Computed values

Formula	System	Functional	Remark	Result
borophosphosilicate glass with three B and two P to 14 Si (modelled as Si28B6P4O75)	reaction P-O + HF → P-F + H-O of one molecule with one P-O bond, at one 1.56 Å bond picked as typical, with the attacked P bonded to 4 O, and the leaving O to 1 P and 1 Si at an angle of 134° to the bond, in the product	r2SCAN+rVV10	the glass is a bond-switching model	distance between the attacked P and the leaving O 2.59 Å; P–F_mol distance at the attacked P 1.54 Å; separation of the migrating hydrogen from the molecule-derived fluorine 2.66 Å; O···H distance (leaving atom to transferred atom) 0.98 Å
Si32P4O74 model of phosphosilicate glass with one phosphorus atom per eight silicon atoms	reaction P-O + HCl → P-Cl + H-O of one molecule with one P-O bond, product of attack on P with 4 O ligands, at one bond of length 1.6 Å selected for a low TS, leaving O attached to 2 P at 133° relative to the bond	r2SCAN+rVV10	the glass is a bond-switching model	distance between the attacked P and the leaving O 2.85 Å; P–Cl_mol distance at the attacked P 1.99 Å; separation of the migrating hydrogen from the molecule-derived chlorine 3.14 Å; O···H distance (leaving atom to transferred atom) 1.01 Å